## Fe3PtNi2(1 0 0) slab (Cmmm, orthorhombic), 3.6 Å thick
LDA results
vacuum work function: 4.85 eV

## MgTiZn(0 0 1) slab (P4/nmm, tetragonal), 10.3 Å thick
r²SCAN+D3(BJ) results
vacuum work function: 3.71 eV

## AuAg3In (R3m), (11-20) surface, 5.9 Å film
LDA results
vacuum work function: 4.47 eV

## tantalum(IV) selenide, Sb atom occupying a Ta lattice site (SbTa) in a sheet, 1 out of 12
r²SCAN results
vacuum work function: 5.60 eV

## RhNi2Te6 (P-31m), (10-10) surface, 11.6 Å film
vdW-DF3-opt1 results
remark: doubtful: the cells may differ in a second way, such as a distortion that only some of them made, so their differences needn't come from the stated change
vacuum work function: 5.09 eV

## Ni3Sn2(10-11) slab (R-3m, rhombohedral), 8.8 Å thick
HISS results
vacuum work function: 4.52 eV

## FeCo2(1 1 0) slab (C2/m, monoclinic), 10.2 Å thick
HSE06 results
vacuum work function: 3.99 eV

## ZrNi4P2(0 0 1) slab (P42/mnm, tetragonal), 5.3 Å thick
r²SCAN results
vacuum work function: 4.44 eV

## In5Ge, slab cut parallel to the (010) plane, roughly 8 angstroms thick
HSE06 results
remark: doubtful
vacuum work function: 3.92 eV

## V5Ru6Si(0 1 0) slab (Cmmm, orthorhombic), 6.3 Å thick
N12 results
vacuum work function: 4.49 eV

## ZrNbSb(1 0 0) slab (Pnma, orthorhombic), 11.0 Å thick
HSEsol results
vacuum work function: 2.99 eV

## V3Mo8 (C2/m), (100) surface, 4.7 Å film
r²SCAN+SOC results
vacuum work function: 4.22 eV

## ScPdCuSn(1 1 0) slab (F-43m, cubic), 9.1 Å thick
MVS results
vacuum work function: 4.25 eV

## Y2CuSe (Cmcm), (100) surface, 7.7 Å film
HSE06 results
vacuum work function: 2.83 eV

## LiCu2Si (Fm-3m), (110) surface, 8.0 Å film
HSE12s results
vacuum work function: 4.04 eV

## LaPd2GeSb (P4/nmm), (110) surface, 4.5 Å film
HSE06 results
vacuum work function: 4.29 eV